DFT results

[r2SCAN+rVV10] Cl6NaTl5 [C2/m, monoclinic]: energy above hull = 39 meV/atom, cohesive energy = 3.06 eV/atom, density = 5.80 g/cm³, formation energy with spin-orbit coupling = -1.257 eV/atom
[r2SCAN+rVV10] C12H28Cl2CuN4O2 [P-1, triclinic]: energy above hull = 163 meV/atom, cohesive energy = 4.14 eV/atom, density = 1.65 g/cm³